DFT results

Crystal  Symmetry  Functional  Result
InNb3Sn  P21/m, #11  r2SCAN  mean Bader effective charge QB of Nb 0.35 e; mean Bader effective charge QB of In -0.42 e; mean Bader effective charge QB of Sn -0.63 e
HfMo3Ta2  P4/mmm, #123  r2SCAN  mean Bader effective charge QB of Hf 1.06 e; mean Bader effective charge QB of Ta 0.54 e; mean Bader effective charge QB of Mo -0.72 e
PtSSe  P21/m, #11  r²SCAN+rVV10  mean Bader effective charge QB of Pt 0.34 e; mean Bader effective charge QB of Se -0.05 e; mean Bader effective charge QB of S -0.29 e
ClHIPa  R3m, #160  r²SCAN+rVV10  mean Bader effective charge QB of Pa 1.92 e; mean Bader effective charge QB of H -0.62 e; mean Bader effective charge QB of I -0.56 e; mean Bader effective charge QB of Cl -0.73 e
Ni2AlSi3  C2221  r2SCAN  mean Bader effective charge QB of Ni -1.27 e; mean Bader effective charge QB of Al 2.13 e; mean Bader effective charge QB of Si 0.14 e
Sc4HfZr  C2/c  r2SCAN  mean Bader effective charge QB of Sc 0.57 e; mean Bader effective charge QB of Hf -1.56 e; mean Bader effective charge QB of Zr -0.70 e
AlCo2Fe  P4/mmm, #123  r2SCAN  mean Bader effective charge QB of Co -1.09 e; mean Bader effective charge QB of Fe 0.29 e; mean Bader effective charge QB of Al 1.89 e
C12H11NO3  P-1  r²SCAN+rVV10  mean Bader effective charge QB of C 0.30 e; mean Bader effective charge QB of H 0.12 e; mean Bader effective charge QB of O -1.21 e; mean Bader effective charge QB of N -1.30 e